Simulation summary

NaGeNO [Pca21], +4.5% shear strain between [001] and [010]
functional: PBEsol
nearest-neighbor distance averaged over all atoms: 1.913 Å
d_max from Ge to its first coordination shell: 1.878 Å

Sn2Si4CGe5 [Cm]
functional: MS2
remark: doubtful: it includes the strain energy of another functional's geometry
E_form: 0.3 eV per atom

ordered GaSe0.5S0.5 [P-3m1, No. 164], P-3m1 configuration, 17% heteroatomic pairs
functional: rev-vdW-DF2
remark: doubtful: it includes the strain energy of another functional's geometry
energy relative to the ordered P-6m2 structure: 0.131 meV/atom

MgZnSnO4 [Imma]
functional: PBEsol
remark: doubtful
static ε_r: 12